Computed values

When ordered InP0.5Sb0.5 [P3m1] is calculated with PET-OMAD-S (machine-learned potential), the bulk modulus B_0 is 50 GPa.